In5AgPo8 (P-42m) / mBJ / computed mBJ band gap: 0.07 eV
AgCdGaSe3 (C2221) / mBJ / computed mBJ band gap: 1.54 eV
L21 TiFe2Ge / mBJ / computed mBJ band gap: 0.84 eV
half-Heusler TiPtSn (F-43m) / mBJ / computed mBJ band gap: 0.96 eV